Task: estimate the PBEsol+U result for the (010) surface of NiV2O6 in Amm2 (5.3 Å film).
Answer: largest local spin magnetic moment μ_spin 1.664 Bohr magnetons

Q: What does r²SCAN give for CuGeO3 in C2/m (remark: not the ground state)?
A: The largest local spin magnetic moment μ_spin is 0.695 Bohr magnetons.

Task: estimate the HSE result for a germanium-on-arsenic substitution (Ge_As) in BaTa2As2O11 in R-3m, #166 (25% Ge) (remark: doubtful: the cell's symmetry or starting geometry may have kept it from a lower structure).
Answer: largest local spin magnetic moment μ_spin 0.631 Bohr magnetons

Q: What does r²SCAN+SOC give for the (0001) face of rhombohedral neodymium oxide fluoride in R-3m, #166 (6.5 Å film)?
A: The largest local spin magnetic moment μ_spin is 2.677 Bohr magnetons and the max. abs. orbital moment on a single atom is 0.520 Bohr magnetons.

Task: estimate the rVV10 result for a sheet of NpSeO5 in P21/m (1 layer).
Answer: largest local spin magnetic moment μ_spin 0.787 Bohr magnetons

Task: estimate the HSE result for the (010) surface of Fe2P2O7 in C2/m (8.0 Å film).
Answer: largest local spin magnetic moment μ_spin 3.501 Bohr magnetons

Q: What does BEEF-vdW give for alpha-neodymium metaborate?
A: The largest local spin magnetic moment μ_spin is 2.839 Bohr magnetons.

Task: estimate the r²SCAN result for PuOI in P4/nmm, #129.
Answer: largest local spin magnetic moment μ_spin 4.378 Bohr magnetons

Task: estimate the r²SCAN result for Gd2ZnO4 in C2/m, #12.
Answer: largest local spin magnetic moment μ_spin 6.912 Bohr magnetons

Task: estimate the PBEsol+SOC result for KCeSe4 in P4/nbm (remark: doubtful: the run may have ended in a false, metastable or unconverged electronic or spin state).
Answer: largest local spin magnetic moment μ_spin 0.679 Bohr magnetons and max. abs. orbital moment on a single atom 0.669 Bohr magnetons

Q: What does HSE give for Rb2NiCl5 in I4mm, #107?
A: The largest local spin magnetic moment μ_spin is 0.965 Bohr magnetons.

Q: What does MS2 give for a nickel-on-rhodium substitution (Ni_Rh) in InRhF6 in R-3, #148 (1 in 4)?
A: The largest local spin magnetic moment μ_spin is 1.964 Bohr magnetons.

Task: estimate the r²SCAN+rVV10 result for the (010) face of CaMnF6 in C2/m, #12 (14.3 Å film).
Answer: largest local spin magnetic moment μ_spin 2.562 Bohr magnetons

Q: What does rVV10 give for a gallium-on-tin substitution (Ga_Sn) in SnH2F2 in P2_1, #4 (1 in 6) (remark: doubtful: differences from other cells or methods may come from unequal k-meshes, smearings or other settings)?
A: The largest local spin magnetic moment μ_spin is 0.198 Bohr magnetons.

Task: estimate the LDA+U result for MgMn4O8 in C2, #5.
Answer: largest local spin magnetic moment μ_spin 3.715 Bohr magnetons

Task: estimate the MS0 result for a zirconium-on-bismuth substitution (Zr_Bi) (site 3 of 3) in Bi3InTe6 in Cm, #8 (1 in 9).
Answer: largest local spin magnetic moment μ_spin 0.066 Bohr magnetons

Task: estimate the r²SCAN result for neutral antisite platinum on the lanthanum sublattice (Pt_La) in La2NiPtO6 in C2/m, #12 (30-atom cell) (remark: not the ground state).
Answer: largest local spin magnetic moment μ_spin 1.620 Bohr magnetons

Q: What does optB86b-vdW give for Ba2OsInO6 in Fm-3m, #225 (remark: not the ground state)?
A: The largest local spin magnetic moment μ_spin is 1.962 Bohr magnetons.

Task: estimate the mBJ result for NiC2N2SeS in Cm, #8.
Answer: largest local spin magnetic moment μ_spin 1.616 Bohr magnetons

Q: What does r²SCAN give for Sc7NiI12 in R-3, #148?
A: The largest local spin magnetic moment μ_spin is 0.577 Bohr magnetons.

Task: estimate the BEEF-vdW result for WMo2VTe8 in P3m1, #156.
Answer: largest local spin magnetic moment μ_spin 0.996 Bohr magnetons

Q: What does HSE give for Mg6FeO8 in Fm-3m, #225?
A: The largest local spin magnetic moment μ_spin is 1.941 Bohr magnetons.

Q: What does GGA-PBEsol give for the (110) face of V3Fe2 in P4/mmm, #123 (8.1 Å film) (remark: doubtful)?
A: The largest local spin magnetic moment μ_spin is 0.380 Bohr magnetons.

Q: What does TM give for an antimony-on-sulfur substitution (Sb_S) in Ba3SSe2 in C2/c, #15 (1 in 6) (remark: doubtful: differences from other cells or methods may come from unequal k-meshes, smearings or other settings)?
A: The largest local spin magnetic moment μ_spin is 0.283 Bohr magnetons.

Task: estimate the HSE result for KGeVCl6 in P312, #149.
Answer: largest local spin magnetic moment μ_spin 1.844 Bohr magnetons

Q: What does rVV10+U give for a 2D form of PuBr3-type neodymium tribromide (1 layer)?
A: The largest local spin magnetic moment μ_spin is 2.883 Bohr magnetons.

Task: estimate the TASK result for V4HfTiO10 in Amm2, #38.
Answer: largest local spin magnetic moment μ_spin 1.969 Bohr magnetons

Task: estimate the r²SCAN+D3(BJ) result for HfVBr6 in P-31m, #162.
Answer: largest local spin magnetic moment μ_spin 2.552 Bohr magnetons

Q: What does r²SCAN give for the (110) surface of TiVCoAl in F-43m (8.4 Å film) (remark: doubtful)?
A: The largest local spin magnetic moment μ_spin is 2.341 Bohr magnetons.

Q: What does HSEsol give for EuHgSnS4 in Ama2?
A: The largest local spin magnetic moment μ_spin is 6.922 Bohr magnetons.

Task: estimate the HISS result for a (001)-cut slab of CoRh2Te4 (about 12 Å thick (on the ordered crystal's own axes)).
Answer: largest local spin magnetic moment μ_spin 1.855 Bohr magnetons

As measured, KMnF4 (P21/c) has an ordered moment of 3.06 μB (for Mn, low temperature, neutron diffraction).
Task: estimate the r²SCAN+rVV10 result for potassium tetrafluoromanganate(III) in P2_1/c, #14.
Answer: largest local spin magnetic moment μ_spin 3.416 Bohr magnetons